[LDA] parallel bilayer of InSe in AbbA AbbA stacking, under a vertical pressure of 0.5 GPa, sites lettered from the bottom, anions in capitals (remark: not checked against measurements): energy (enthalpy) relative to AbbA BccB stacking = 115.89 meV per unit cell, vertical distance between the nearest atomic planes of adjacent layers = 3.588 Å